Computed values

Mg<sub>2</sub>In<sub>2</sub>Se<sub>5</sub> (P-3m1), carriers: holes, per-atom: 0.1 / PBEsol / superconducting transition temperature at a doping of 0.1 holes per atom 4.2 K / superconducting T<sub>c</sub> from an anisotropic calculation at a hole concentration of 0.1 per atom 4.4 K / electron-phonon coupling constant λ at a doping of 0.1 holes per atom 1.14 / logarithmically averaged phonon frequency ω<sub>ln</sub> for hole doping of 0.1 per atom 4.4 meV
Hf6NiTe2 (P-62m) / r²SCAN / volumetric mass density 12.52 g cm⁻³ / energy relative to competing phases -5 meV atom⁻¹ / cohesive energy 5.77 eV/atom / N(E<sub>F</sub>) 0.44 per eV per atom
Li2ZnSnS4 (Pc), temperature: 300, mass of: Li, mass: 63.5 / Boltzmann equation in r2SCAN, with Li's mass set to 63.5 / relative coherence contribution to the lattice thermal conductivity at 300 K (BTE, r2SCAN, one element's mass changed) 2.81 % / 4-phonon to total scattering rate ratio τ<sub>4ph</sub>⁻¹/τ<sub>tot</sub>⁻¹ for heat-carrying modes with one element's mass rescaled (phonon BTE, r2SCAN, 300 K) 12.8 % / Λ<sub>50</sub> at 300 K (phonon BTE, r2SCAN, mass of one element changed) 155.7 nm / BTE-calculated LTC along the a axis at 300 K using r2SCAN with one element assigned a different mass 6.85 W/m·K / b-axis lattice thermal conductivity at 300 K (BTE, r2SCAN) with the atomic mass of one element changed 6.48 W/m·K / r²SCAN Boltzmann transport lattice thermal conductivity κ<sub>lat</sub> along c at 300 K with an artificial mass for one element 6.31 W/m·K
TmHgO (001) (P4/nmm) / r²SCAN / work function φ 3.32 eV
Hf<sub>3</sub>Si<sub>2</sub> (211) (P4/mbm) / r²SCAN / surface energy σ 2.11 J/m^2
Y<sub>4</sub>CoCu<sub>3</sub> (Pmm2) / r²SCAN / volumetric mass density 5.91 g cm⁻³ / energy relative to competing phases 28 meV atom⁻¹ / cohesive energy 4.30 eV/atom / N(E<sub>F</sub>) 0.69 per eV per atom
Li<sub>3</sub>AuS<sub>2</sub> (Ibam), temperature: 300 / r²SCAN / phonon thermal conductivity along the c axis at 300 K from r2SCAN Boltzmann transport calculations 3.75 W/m·K / r2SCAN isotope effect P = (κ<sub>pure</sub> − κ<sub>nat</sub>)/κ<sub>nat</sub> on the lattice thermal conductivity at 300 K 0.7 %
BaMg<sub>2</sub>P<sub>2</sub> (P-3m1) / r²SCAN / magnetic moment per atom 0.00 μ_B/atom
Hf2ZrPb (Cmcm) / r²SCAN / ΔH<sub>f</sub> -0.12 eV/atom
Li<sub>2</sub>HfS<sub>3</sub> (021) (C2/m) / r²SCAN / surface energy σ 0.52 J/m^2
Ag<sub>6</sub>In (10-10) (R-3) / r²SCAN / surface energy σ 0.84 J/m^2
Zr2Nb2C3 (R-3m) / r2SCAN+rVV10, from the optical spectrum / plasma frequency of the conduction electrons 3.81 eV